DFT results

rev-vdW-DF2 run on Mo2Cl10(s), molecular crystal, sp. gr. C2/m, Z(primitive) = 3 (remark: the crystal's electronic state is unsure) finished: density = 3.036 g/cm³, lattice constant along the unique axis = 17.556 Å
r²SCAN with half a core hole run on amorphous In-Ga-Zn oxide (In:Ga:Zn = 2:1:1), O atom (neighbours Ga at 1.83 Å (which has 4 O), Zn at 1.92 Å (4 O), In at 2.17 Å (5 O), In at 2.63 Å (6 O); 2.9 Å from the defect) at an O vacancy (charge +2; the missing O was bonded to 2 In and 1 Ga; nearest metals In at 2.3 Å, Ga at 2.4 Å, In at 2.4 Å, In at 2.7 Å and Ga at 3.5 Å), 1 eV broadening, energy scale calibrated to ZnO's measured peak (remark: such values missed their lab check; a learned potential made the glass; includes a lasting rearrangement of the glass) finished: onset of the O K-edge absorption (where the cross-section reaches 0.25 Mb) = 531.90 eV, centroid of the O K-edge absorption (over 528 to 548 eV) = 538.82 eV, peak energy of the O K-edge absorption (1st of 2 peaks) = 536.0 eV, peak energy of the O K-edge absorption (2nd of 2 peaks) = 537.9 eV
r²SCAN+rVV10 run on polar orthorhombic HfO2 (space group 29) with cation-site Yb at 6.25% and compensating O vacancies on 1.56% of the O sublattice, unstressed, one Hf30Yb2O63 special quasi-random structure, single-domain, long axis labelled 1, positive 3 along the polarization relative to the fluorite parent phase finished: clamped-ion piezoelectric constant e33 = 0.58 C/m², internal-strain part of the piezoelectric constant e33 = -1.88 C/m², clamped-ion elastic constant C33 = 445 GPa
r²SCAN+rVV10 run on bare TiN(100) following fluorine adsorption, 8.4 × 10¹⁴ cm⁻² F added, removal of one surface atom as NF3(g), 0.71 nm² slab cell (remark: not checked against measurements; an upper bound) finished: removal energy (at the easiest site found, with any ligands taken from the surface) = 13.77 eV
DFT-r2SCAN run on ceria (cerium(IV) oxide) [Fm-3m], Si_Ce finished: Bader charge of the Si atom (defect charge +4) = 3.30 e, Bader charge of the Si atom (defect charge +3) = 3.30 e, Bader charge of the Si atom (defect charge 0) = 3.29 e
B2GP-PLYP-D3(BJ)//ωB97X-D3(BJ) run on gas-phase dissociative ionization e⁻ + V(NEtMe)3 → V(NEtMe)2⁺ + NEtMe + 2 e⁻ (remark: not checked against measurements) finished: thermochemical threshold energy at 0 K = 8.73 eV
LAK on r²SCAN geometries run on amorphous InGaZnO4 (cooled at 3 K/ps), O atom (bonded to 1 In, 1 Ga and 1 Zn; 3.91 Å from the defect) at an O vacancy (charge +2; the missing O was bonded to 3 In; nearest metals In at 1.9 Å, In at 2.3 Å, In at 2.3 Å, Ga at 3.0 Å and Ga at 3.5 Å) (remark: such values missed their lab check; a learned potential made the glass) finished: quadrupole coupling C_Q of ¹⁷O = -4.69 MHz
transition-state theory on ωB97M-V//r²SCAN+rVV10 run on amorphous Si3N4 surface with 4.3 NH2 nm⁻² and 4.3 NH nm⁻², (cyclopentadienyl)tris(dimethylamido)hafnium adsorbed on a full inhibitor layer of 1,2,4-triazole (bound by triazole + NH2* → C2H2N3* + NH3; 3.4 per nm²), less one molecule per cell,, at a gas pressure of 10 Pa, in a 1.16 nm² simulation cell (remark: not checked against measurements; one patch of a glass that a learned potential made; the slab has a lower form; with estimated vibrations) finished: log10 of the equilibrium fractional coverage by the intact molecule, ignoring reactions (250 °C) = -3.5
B2GP-PLYP-D3(BJ)//ωB97X-D3(BJ) run on dissociative (e,2e) reaction of gas-phase BHCl leading to neutral BH and the Cl⁺ ion (remark: not checked against measurements) finished: thermochemical threshold energy at 0 K = 17.39 eV
DFT-r2SCAN run on amorphous indium gallium zinc oxide with an atomic ratio of In:Ga:Zn = 1:3:6, In atom (neighbours O at 2.08, 2.15, 2.17, 2.17 and 2.25 Å; nearest metal Zn at 3.04 Å; 5.01 Å from the defect) at an O vacancy (charge +1; the missing O was bonded to 1 In and 2 Zn; nearest metals In at 2.0 Å, Zn at 2.5 Å, Zn at 2.9 Å, Zn at 2.9 Å and Zn at 3.0 Å) (remark: a learned potential made the glass; it may ionize in a larger cell; this form is never the stable one in HSE06) finished: net s spin on the atom (in its PAW sphere) = 0.009 electrons, net p spin on the atom (in its PAW sphere) = 0.005 electrons, net d spin on the atom (in its PAW sphere) = 0.002 electrons
DFT-r2SCAN run on niobium metal (Nb) [Im-3m], pure shear stress on the (112) plane in the [-1-11] direction (remark: the structure may change to another form before the highest stress) finished: strain energy (at 14% shear strain) = 31.1 meV/atom, strain energy (at 17.5% shear strain) = 52.9 meV/atom, strain energy (at 21% shear strain) = 77.7 meV/atom, strain energy (at 22.8% shear strain) = 90.2 meV/atom, strain energy (at 24.5% shear strain) = 102.0 meV/atom
PBE0-D3(BJ)//ωB97X-D3(BJ) run on entrance-channel complex of the gas-phase TiF4 + CH3OH → Ti(CH3O)F3 + HF protolysis, singlet state (remark: not checked against measurements) finished: enthalpy at 298 K relative to the separated reactants = -53.8 kJ/mol